First-principles data

DFT (r2SCAN) gives the (110) surface of Pb2ThHfS6 in P21/c a surface energy per unit area of 0.5 J m-2.
r2SCAN+DMFT at 600 K with a fixed double counting, paramagnetic gives CoPd$_{2}$ in Immm, No. 71 (double counting: fixed, kelvin: 600) a DMFT bandgap E$_{g}$ in the PM phase of 0.0 eV, a largest screened local moment along one axis from paramagnetic DMFT of 1.80 Bohr magnetons and a maximum DMFT instantaneous local moment √⟨m_z²⟩ of 1.97 Bohr magnetons.
DFT (r2SCAN) predicts that sodium digermanate (Na$_{2}$Ge$_{2}$O$_{5}$) in Pbca, No. 61 has a bulk modulus of 42 GPa.
r2SCAN+rVV10 predicts that the CsIr$_{2}$As$_{2}$ (001) surface in I4/mmm, No. 139 has a surface energy per unit area of 0.5 J m-2.
r2SCAN+D4 gives the (100) surface plane of antimony selenide bromide (SbSeBr) in Pnma, No. 62 a surface energy per unit area of 0.2 J m-2.
DFT (r2SCAN) gives Na$_{2}$La$_{2}$V$_{2}$SiO$_{10}$ in I4/mmm, No. 139 an E$_{form}$ of -3.0 eV atom⁻¹.
DFT (r2SCAN) predicts that β-gallium sesquioxide has a stabilisation energy of the self-trapped hole relative to the delocalised hole of 0.68 eV and a depth of the hole polaron level of 1.84 eV.
r2SCAN+rVV10 predicts that Ta$_{37}$Se$_{30}$ in Pm, No. 6 (nonmagnetic calculation) has a calculated VBM–CBM gap of 0.0 eV.
hybrid DFT (HSE06) predicts that Fe$_{2}$VAl in R3m, No. 160 has a calculated minimum direct energy gap of 1.21 eV.
DFT (r2SCAN) predicts that Sc$_{2}$WO$_{6}$ in P2$_{1}$2$_{1}$2$_{1}$, No. 19 has a bulk modulus of 172 GPa.
r2SCAN, with faces that a learned potential relaxed and DFT didn't gives AlHfTe in P4/nmm, No. 129 a nanoparticle formation energy ΔE$_{f}$ at a size of 5 nm, using slab models relaxed only with a machine-learned interatomic potential of -0.365 eV atom⁻¹.
r2SCAN+rVV10 gives Li8PbHg4Sn3Te16 in P-4m2 an E$_{form}$ of -0.5 eV atom⁻¹.
r2SCAN+rVV10 gives germanium ditelluride (GeTe$_{2}$) in P2$_{1}$/c, No. 14 a bulk modulus of 16 GPa.
DFT (r2SCAN) predicts that LiPr$_{2}$SbO$_{6}$ in P2$_{1}$/c, No. 14 (remark: 4f levels left out) has a calculated VBM–CBM gap of 5.0 eV.
DFT (r2SCAN) predicts that Cs$_{4}$Ge$_{4}$Ta$_{2}$O$_{15}$ in R-3m, No. 166 has a bulk modulus of 70 GPa.
r2SCAN+rVV10 gives BaIr4Al4 in I4/mmm a magnetic moment per atom of 0.0 μB/atom.
DFT (r2SCAN) predicts that osmium digermanide (OsGe$_{2}$) in C2/m, No. 12 has an atomic volume of 16 Å³ per atom.
r2SCAN+rVV10 gives Pd$_{2}$Cd$_{3}$ in Immm, No. 71 an atomic volume of 17 Å³ per atom.
r2SCAN+rVV10 predicts that SrCaNi2B2N2 in Pmma (metal: Cs, role: anode) has a specific capacity Q for Cs at potentials ≥ 0.05 V of 0 mAh/g.
DFT (r2SCAN) gives Ti$_{4}$NiCd$_{4}$ in I4/mmm, No. 139 (remark: the magnetic order is undecided) a maximum atomic magnetic moment μ$_{max}$ of 0.26 Bohr magnetons, a magnetization of 0.00 T, a modulus of the electron spin polarization P(E$_{F}$) of 0.00 % and an E(lowest non-FM order) − E(FM) of -1 meV per magnetic atom.
DFT (r2SCAN) predicts that Sc$_{2}$Zr$_{3}$N$_{5}$ in I4/mmm, No. 139 has a magnetic moment per atom of 0.0 μB/atom.
DFT (r2SCAN) gives the Y$_{2}$Pd$_{5}$Si$_{2}$ (112) surface in P4/mmm, No. 123 a vacuum work function of 4.2 eV.
hybrid DFT (HSE06) predicts that Hg$_{3}$Te$_{2}$Se in C2, No. 5 has a calculated minimum direct energy gap of 1.15 eV.
DFT (r2SCAN) gives Gd15Ti9O40 in Pm a calculated VBM–CBM gap of 0.8 eV.
DFT (r2SCAN) predicts that the (10-10) surface of Ho3CuGeS7 in P63 (remark: 4f levels left out) has an IP of 5.8 eV.
hybrid DFT (HSE06) predicts that Al$_{11}$V$_{4}$O$_{24}$ in R3, No. 146 (remark: the magnetic order is undecided) has a maximum atomic magnetic moment μ$_{max}$ of 1.52 Bohr magnetons, a magnetization of 0.17 T and an E(lowest non-FM order) − E(FM) of -1 meV per magnetic atom.
DFT (r2SCAN) predicts that the Zr$_{4}$ON$_{3}$ (310) surface in Pm-3m, No. 221 has a surface energy per unit area of 1.9 J m-2.
DFT (r2SCAN) gives the C14 HfAl$_{2}$ (11-20) surface a surface energy per unit area of 1.7 J m-2.
r2SCAN+rVV10 gives Na$_{2}$Li$_{7}$Mg$_{3}$Au$_{6}$In$_{3}$Sn$_{3}$ in P3m1, No. 156 an energy above the convex hull of competing phases of 27 meV/atom, a cohesive energy per atom of 2.97 eV atom⁻¹ and a total DOS at the Fermi energy of 0.25 per eV per atom.
DFT (r2SCAN) predicts that AuCd-type NbPt has a bulk modulus of 241 GPa.
DFT (r2SCAN) gives L21 Co$_{2}$TiAl a density ρ of 6.49 g/cm³, an energy above the convex hull of competing phases of -81 meV/atom, a cohesive energy per atom of 5.04 eV atom⁻¹ and a total DOS at the Fermi energy of 0.25 per eV per atom.
DFT (r2SCAN) gives the SmMnSi$_{2}$ (061) surface in Cmcm, No. 63 a vacuum work function of 3.9 eV.